crystal & space group & case & method & result \\
\hline
Zr₃NbBi(001) & C2/m & film 11.0 angstroms in thickness & r2SCAN meta-GGA & mean distance to the nearest neighbour 2.993 Å; distance between the film's outermost nuclei 9.268 Å; shortest distance between two atoms 2.910 Å \\
GdF3 & Pnma & (010) surface, 10.4 Å film & DFT (PBEsol) & mean distance to the nearest neighbour 2.296 Å; distance between the film's outermost nuclei 9.505 Å; shortest distance between two atoms 2.252 Å \\
Ti₂C(101̄0) & P3̄m1 & film 10.5 angstroms in thickness & r2SCAN meta-GGA & mean distance to the nearest neighbour 2.078 Å; distance between the film's outermost nuclei 9.197 Å; shortest distance between two atoms 2.012 Å \\
BeGeN2 & I-42d & (110) surface, 8.9 Å film & HSE06 hybrid DFT & mean distance to the nearest neighbour 1.728 Å; distance between the film's outermost nuclei 7.391 Å; shortest distance between two atoms 1.612 Å \\
Pt₇Ag₄(001) & C2/m & film 6.7 angstroms in thickness & r2SCAN meta-GGA & mean distance to the nearest neighbour 2.671 Å; distance between the film's outermost nuclei 5.851 Å; shortest distance between two atoms 2.626 Å \\
MgCe₂Ni₂(100) & P4/mbm & film 3.7 angstroms in thickness & DFT (PBEsol) & mean distance to the nearest neighbour 2.505 Å; distance between the film's outermost nuclei 3.039 Å; shortest distance between two atoms 2.430 Å \\
LaSc₂Al₃(110) & P4/mmm & film 7.3 angstroms in thickness & r2SCAN meta-GGA & mean distance to the nearest neighbour 2.977 Å; distance between the film's outermost nuclei 5.698 Å; shortest distance between two atoms 2.898 Å \\
K2CdGeSe4 & I-42m & (001) surface, 16.9 Å film & HSE06 hybrid DFT & mean distance to the nearest neighbour 2.632 Å; distance between the film's outermost nuclei 16.62 Å; shortest distance between two atoms 2.331 Å \\
SrAu₄CuGa₂(101̄0) & R3̄m & film 6.3 angstroms in thickness & r2SCAN meta-GGA & mean distance to the nearest neighbour 2.639 Å; distance between the film's outermost nuclei 5.827 Å; shortest distance between two atoms 2.504 Å \\
Sc₃Pt₂ & - & (101̄0) thin film, ca. 12 Å thick, outermost platinum exchanged for palladium & DFT (PBEsol) & mean distance to the nearest neighbour 2.676 Å; height between the outermost atoms 10.18 Å; distance from a replaced site to the nearest atom of the rest of the film 2.611 Å \\
CdHg₂S₃(100) & Imm2 & film 8.3 angstroms in thickness & HSE06 hybrid DFT & mean distance to the nearest neighbour 2.481 Å; distance between the film's outermost nuclei 6.631 Å; shortest distance between two atoms 2.469 Å \\
HfTa₂N(100) & P4/nmm & film 9.8 angstroms in thickness & r2SCAN meta-GGA & mean distance to the nearest neighbour 2.288 Å; distance between the film's outermost nuclei 8.195 Å; shortest distance between two atoms 1.971 Å \\
YScPd(001) & Pnma & film 16.6 angstroms in thickness & r2SCAN meta-GGA & mean distance to the nearest neighbour 2.696 Å; distance between the film's outermost nuclei 15.51 Å; shortest distance between two atoms 2.612 Å \\
Ba2O & P4/nmm & (100) surface, 10.1 Å film & r2SCAN meta-GGA & mean distance to the nearest neighbour 2.453 Å; distance between the film's outermost nuclei 7.914 Å; shortest distance between two atoms 2.386 Å \\
Ba₄SbTe₂Cl(100) & I4/mmm & film 13.7 angstroms in thickness & HSE06 hybrid DFT & mean distance to the nearest neighbour 3.377 Å; distance between the film's outermost nuclei 10.64 Å; shortest distance between two atoms 3.239 Å \\
CaYPd4Al2 & P-6m2 & (11-20) surface, 8.6 Å film & r2SCAN meta-GGA & mean distance to the nearest neighbour 2.628 Å; distance between the film's outermost nuclei 6.616 Å; shortest distance between two atoms 2.508 Å \\
Ti₂CoNiSi₂(010) & Pmc2₁ & film 6.9 angstroms in thickness & r2SCAN meta-GGA & mean distance to the nearest neighbour 2.353 Å; distance between the film's outermost nuclei 5.539 Å; shortest distance between two atoms 2.236 Å \\
RbSrCl2Br & P4/mbm & (101) surface, 4.7 Å film & HSE06 hybrid DFT & mean distance to the nearest neighbour 2.878 Å; distance between the film's outermost nuclei 4.323 Å; shortest distance between two atoms 2.707 Å \\
BaMgS₂(001) & Pmmn & film 9.4 angstroms in thickness & HSE06 hybrid DFT & mean distance to the nearest neighbour 2.668 Å; distance between the film's outermost nuclei 6.616 Å; shortest distance between two atoms 2.439 Å \\
K2AuCoO4 & Amm2 & (010) surface, 4.4 Å film & HSE06 hybrid DFT & mean distance to the nearest neighbour 2.020 Å; distance between the film's outermost nuclei 2.505 Å; shortest distance between two atoms 1.813 Å \\
Nb2GaC & R-3m & (11-20) surface, 4.7 Å film & r2SCAN meta-GGA & mean distance to the nearest neighbour 2.267 Å; distance between the film's outermost nuclei 3.036 Å; shortest distance between two atoms 2.081 Å \\
MgCd2ZnO4 & C2/m & (010) surface, 6.3 Å film & r2SCAN meta-GGA & mean distance to the nearest neighbour 2.046 Å; distance between the film's outermost nuclei 4.858 Å; shortest distance between two atoms 1.968 Å \\
SrCuBiS₃(010) & P2₁/m & film 7.9 angstroms in thickness & r2SCAN meta-GGA & mean distance to the nearest neighbour 2.506 Å; distance between the film's outermost nuclei 6.440 Å; shortest distance between two atoms 2.252 Å \\
Sc6Au5Ag & - & (010) film, about 7 Å thick ({110} on the underlying cubic axes), with Li for the outermost Au & DFT (PBEsol) & mean distance to the nearest neighbour 2.867 Å; height between the outermost atoms 6.768 Å; distance from a replaced site to the nearest atom of the rest of the film 3.049 Å \\